DFT results

crystal & space group & case & functional & remark & result \\
\hline
monoclinic HfO2 & P21/c & Nb on Hf's site next to Zr on Hf's site, charge -1, spin 1, about C1 symmetry, nucleus: Nb with 7 O at 2.11 to 2.28 Å, part of the defect and with the most spin & DD-PBE0 on HSE06 geometries & not checked against measurements & quadrupole coupling eQVzz/h of ⁹³Nb 45.0 MHz \\
monoclinic ZrO$_{2}$ & - & substitutional Nb on the Zr site next to an O monovacancy ($\mathrm{Nb_{Zr}}$–$\mathrm{V_{O}}$), charge 0, spin 1/2, on the O site with 4 Zr at a mean 2.21 Å, about C1 symmetry, nucleus: Nb with 6 O at 2.04 to 2.26 Å, part of the defect and with the most spin & HSE06 & not checked against measurements & quadrupole coupling eQVzz/h of ⁹³Nb -93.1 MHz; field-gradient asymmetry η 0.11 \\